Crystal & System & Functional & Remark & Result \\
\hline
amorphous InGaZnO4 (cooled at 3 K/ps) & Zn atom (bonded to 4 O; to 5 O without the defect; 3.33 Å from the defect) at an O vacancy holding two H (charge +2; as one H on metal and a hydroxyl; the missing O was bonded to 1 In, 1 Ga and 2 Zn; nearest metals Ga at 1.9 Å, Zn at 2.1 Å, Zn at 2.5 Å, In at 2.6 Å and Ga at 3.5 Å) & DFT (r2SCAN) & such values missed their lab check; a learned potential made the glass; includes a lasting rearrangement of the glass & quadrupole coupling C_Q of ⁶⁷Zn 25.2 MHz; field-gradient asymmetry η 0.61 \\
hydroxylated α-cristobalite SiO$_2$(101) with 4.9 single silanols per nm² & reaction O-AlEt2* → O-Al(CH2CH2)* + C2H6 (hydrogen transfer between ligands; following O-H* + AlEt3 → O-AlEt2* + C2H6; the grafted Al is bonded to one O and one OH of the surface), lateral cell area of 1.63 nm² & HSE06-D3(BJ)//r2SCAN+rVV10 & not checked against measurements; a lower path may exist & activation barrier 3.05 eV; reverse barrier (from the adsorbed products) 1.47 eV \\